DFT results

Formula	Symmetry	System	Functional	Remark	Result
CoHfInTi	P4mm	ε_[110] = +1%, uniaxial	SevenNet-l3i5 (machine-learned potential)	-	energy difference ΔE with respect to the unstrained lattice 0.426 meV per atom; tension-positive uniaxial stress 0.771 GPa
RbTaCl6	C2/m	-	BLYP+U	doubtful	effective mass of electrons 1.79 m₀
C4H10N2O4	P2_12_12_1	4 GPa	r2SCAN+D3(BJ)	without LO-TO splitting	highest-frequency Γ mode without LO–TO splitting 3586 cm-1
RuW	Pmma	-	BLYP	-	E_f 0.05 eV/atom
Na2PdSe2	Cmc2_1	-	PBEsol	-	Debye temperature from elastic wave velocities 202.5 K
CN4Nb5	R-3m	6 GPa	PET-OMat-S (machine-learned potential)	-	volume per atom 10.9 Å3/atom
Ba2SrCdTe4	P2/m	-	LDA	-	effective mass of electrons 0.12 m₀
Cu2InLaTe4	P2/m	lattice parameters set to YInCu2Te4 values	r2SCAN	-	onset energy of strong light absorption (abs. coeff. 10/μm) 1.382 eV; reflectance at 589 nm 36.48 %; n(589 nm) 3.642; absorption index k at 589 nm 1.178; n(193 nm) 1.486; absorption index k at 193 nm 1.947
Nb3Ru	Pm-3n	-0.5% uniaxial strain along [111]	PET-OMAD-S (machine-learned potential)	-	volume per atom 16.6 Å3/atom
FeCo4Ga	C2/m	-	MACE-MPA-0 (machine-learned potential)	-	lowest q = 0 optical phonon frequency ν_opt (minus sign if imaginary) 69.79 cm-1
RhCo7	P-6m2	-1.2% biaxial strain in the (11-20) plane	PBEsol	-	DOS near EF (about ±0.2 eV) 0.978 states/eV per atom; spin polarization around the Fermi energy -33.24 %; maximum spin magnetic moment on a single atom 1.738 μ_B; energy difference ΔE with respect to the unstrained lattice 4.277 meV per atom; average in-plane normal stress (+ tensile, − compressive) -5.260 GPa
AgAu7CuSn2	Cm	ε_[100] = -0.75%, uniaxial	HSE06	-	calculated VBM–CBM gap 0.00 eV
MnNi2	C2/m	ε_[010] = +0.75%, uniaxial	r2SCAN	-	unit-cell edge length a 4.303 Å; lattice parameter b 7.729 Å; unit cell dimension c 2.548 Å; crystallographic density Dx 8.341 g/cm^3; avg. NN distance rNN 2.494 Å; shortest Mn nearest-neighbour distance 2.522 Å
Ga2AlAs3	C222	-	PBEsol	-	effective mass of electrons 0.06 m₀
Cl5Cs2Tl	I4mm	ε_[110] = +0.75%, uniaxial	PET-OMat-S (machine-learned potential)	-	energy difference ΔE with respect to the unstrained lattice 0.025 meV per atom; tension-positive uniaxial stress 0.037 GPa
ordered Mg0.4Hg0.6Se0.2S0.2Te0.6	C222_1	lattice parameters set to Mg2Cd3SeSTe3 values	HSE06	-	calculated Eg^dir 1.054 eV